bromine-modified silicon (100) (starting surface: clean, p(2×2) asymmetric dimers, amount added: 5.1 atoms/nm²), recoil ejection of Br from the surface, T = 0 K, cell area A = 1.18 nm², E_recoil = 4.966 eV, outward and ⊥ surface, outermost Br bound to 1 surface Si, single trajectory by r2SCAN molecular dynamics → change in potential energy ΔU at t = 16.03 fs 0.80 eV, change in potential energy ΔU at t = 34.46 fs 1.82 eV, change in potential energy ΔU at t = 52.82 fs 2.69 eV, change in potential energy ΔU at t = 80.64 fs 3.50 eV, change in potential energy ΔU at t = 112.44 fs 3.75 eV, change in potential energy ΔU at t = 152.18 fs 3.88 eV
rearranged form of amorphous Al2O3 with OH, then modified (OH replaced by Cl: 5.4 per nm²), recoil ejection of AlCl2 from the surface, kick along the outward normal to the group AlCl2 as a whole, which has 2 Al-O bonds to the surface and whose Al lies 1.77 Å below the highest atom, 1.11 nm² cell at 0 K, one trajectory after a recoil of 23.68 eV by r2SCAN molecular dynamics (remark: a learned potential made the glass) → change in potential energy ΔU at t = 7.9 fs 1.25 eV, change in potential energy ΔU at t = 15.9 fs 3.06 eV, change in potential energy ΔU at t = 24.04 fs 4.56 eV, change in potential energy ΔU at t = 32.35 fs 5.80 eV, change in potential energy ΔU at t = 40.85 fs 7.00 eV, change in potential energy ΔU at t = 51.08 fs 8.27 eV
rearranged form of amorphous Si3N4 with NH2 and NH, one impact of a neutral 25 eV Cl atom, incident along the normal, on a line that passes 1.12 Å from N 4.2 Å below the top and 0.41 Å from Si 5.2 Å below the top, slab at 0 K, depths below the host's highest atom, negative above it by r2SCAN molecular dynamics (remark: one trajectory, not a mean; a learned potential made the glass) → change in potential energy ΔU at t = 33 fs 1.73 eV, change in potential energy ΔU at t = 39 fs 6.41 eV, change in potential energy ΔU at t = 45.4 fs 10.88 eV, change in potential energy ΔU at t = 83.6 fs 14.73 eV, change in potential energy ΔU at t = 241.1 fs 9.29 eV, change in potential energy ΔU at t = 362.5 fs 7.06 eV
chlorinated monoclinic HfO₂(1̄11) bearing 2.3 terminal Cl/nm² and 6.9 μ-Cl/nm², one impact of a neutral 15 eV Ar atom, incidence angle 0° from the normal, aiming point displaced 0.1 Å from the centre of the widest gap between the outermost atoms, closest approach of the incident line 0.14 Å to O 0.6 Å down and 1.89 Å to Hf 0.1 Å down from the top, substrate temperature 0 K, depths taken below the uppermost host atom, with negative values above it by r2SCAN molecular dynamics (remark: the total energy wasn't well conserved; one trajectory, not a mean) → change in potential energy ΔU at t = 309.3 fs 5.50 eV